Simulation summary

LAK on r2SCAN geometries run on amorphous ternary oxide containing indium and zinc in a mole ratio of 1 to 5, O atom (bonded to 1 In and 3 Zn; 3.27 Å from the defect) at an O vacancy (charge +2; the missing O was bonded to 3 In; nearest metals In at 2.1 Å, In at 2.3 Å, In at 2.9 Å, Zn at 2.9 Å and Zn at 3.1 Å) (remark: such values missed their lab check; a learned potential made the glass; includes a lasting rearrangement of the glass) finished: oxygen-17 quadrupolar coupling C_Q = 1.62 MHz
RPBE//rev-vdW-DF2 run on acac* + H2O* → Hacac* + OH* on Ru(10-15), Hacac: acetylacetone (enol), acac: acetylacetonate finished: activation energy relative to the separately adsorbed reactants = 0.79 eV
r2SCAN-D4//ωB97X-D3(BJ) run on reaction AlF2Cl(g) + e⁻ → AlF2⁺(g) + Cl(g) + 2e⁻ (remark: not checked against measurements) finished: thermochemical threshold E_th(0 K) = 13.70 eV
LAK ΔSCF on r2SCAN geometries run on a-InGaZnO4, O atom (of a hydroxyl; neighbours Zn at 1.98 Å (which has 5 O), Zn at 2.14 Å (5 O), In at 2.36 Å (6 O); H at 0.967 Å; 0.97 Å from the defect) at interstitial H (charge -1; as a hydroxyl; nearest metals Zn at 2.5 Å, Zn at 2.5 Å, Ga at 2.7 Å, In at 2.9 Å and Ga at 3.0 Å) (remark: a learned potential made the glass; it may ionize in a larger cell; metals trap two of the electrons, and in HSE06 such forms are almost never as stable as charge +1; without the cell's charged background, about 0.2 eV higher per unit of positive charge) finished: ΔE_B(O 1s) with respect to the pristine-film O average = 1.15 eV
CCSD(T)//PBE0-D3(BJ) run on the gas-phase reaction ZrEt(OMe)3 → Zr(OMe)3 + Et (remark: not checked against measurements) finished: bond dissociation enthalpy, ΔH_298 = 275.0 kJ mol⁻¹
ωB97X-D3(BJ) run on gaseous VF3, name: vanadium trifluoride finished: zero-point energy correction = 0.161 eV
scalar-relativistic PBE0 run on isolated neutral S–Ni atom pair, collision: head-on, energy: CM frame, electronic state: lowest found (remark: not checked against measurements) finished: distance of closest approach at 1000 eV = 0.4739 Å, distance of closest approach at 3000 eV = 0.3185 Å
r2SCAN + T-matrix and Boltzmann transport run on 4H-SiC [P63mc], F on C's site, 4H polytype, hexagonal (h) C site, charge -1, F relaxed off the site, no free-carrier scattering, 1e20 defects/cm³, averaged over directions (remark: this method missed its lab check on dopants that give free carriers; the defect's scattering is probably a little low) finished: LTC at 300 K with the defect modelled solely by changes in interatomic force constants = 173 W/(m·K)